- Hf3Ge3N8 in C2, Ga_Ge defect (site 1 of 2), 1 in every 6 substituted: BEEF-vdW (remark: doubtful: it includes the strain energy of another functional's geometry) substitution energy E_sub 0.3 eV